With r2SCAN meta-GGA, we obtain for LiAu3 (space group I4/mmm) a ρ of 15.11 g/cc, a ΔE vs. competing phases of 7 meV per atom, a cohesive energy E_c of 3.32 eV/atom and a N(E_F) of 0.21 per eV per atom. Calculations on Sr4Cu3Sb4S12 (space group P1) with r2SCAN+rVV10 yield a ρ of 4.51 g/cc, a ΔE vs. competing phases of 60 meV per atom, a cohesive energy E_c of 4.01 eV/atom and a N(E_F) of 0.30 per eV per atom. Calculations on Sr3Sc2N4 (space group C2/c) with r2SCAN meta-GGA yield a ρ of 4.29 g/cc, a ΔE vs. competing phases of 95 meV per atom and a cohesive energy E_c of 4.87 eV/atom. Calculations on vanadyl arsenate (space group P4/n) with r2SCAN+D4 yield a ρ of 4.21 g/cc and a ΔE vs. competing phases of -17 meV per atom. With r2SCAN+U, we obtain for YCo2Al3Si2O12 (space group I4_1/acd) a ρ of 4.47 g/cc and a ΔE vs. competing phases of 40 meV per atom. Calculations on NaZn6TlGe8As16 (space group P1) with r2SCAN meta-GGA yield a ρ of 5.30 g/cc, a ΔE vs. competing phases of 48 meV per atom and a cohesive energy E_c of 2.95 eV/atom. Calculations on In12GeSi12Se35 (space group Cm) with r2SCAN+rVV10 yield a ρ of 5.04 g/cc, a ΔE vs. competing phases of 36 meV per atom and a cohesive energy E_c of 3.70 eV/atom. Calculations on Ti2Cd2O (space group P-3m1) with r2SCAN meta-GGA yield a ρ of 7.26 g/cc, a ΔE vs. competing phases of 88 meV per atom, a cohesive energy E_c of 3.97 eV/atom and a N(E_F) of 0.33 per eV per atom. Calculations on K2V3O8 (space group P4bm) with r2SCAN+U yield a ρ of 2.84 g/cc and a ΔE vs. competing phases of 12 meV per atom. With r2SCAN meta-GGA, we obtain for KMn7Pt24 (space group Pm-3m) a ρ of 17.38 g/cc, a ΔE vs. competing phases of 92 meV per atom, a cohesive energy E_c of 5.38 eV/atom and a N(E_F) of 0.80 per eV per atom. Calculations on Ba3Al12S20 (space group P2_1) with r2SCAN meta-GGA yield a ρ of 2.81 g/cc, a ΔE vs. competing phases of 33 meV per atom and a cohesive energy E_c of 4.58 eV/atom. With r2SCAN meta-GGA, we obtain for Sr3YAlNb4SiO14 (space group P21) a ρ of 5.27 g/cc and a ΔE vs. competing phases of 41 meV per atom.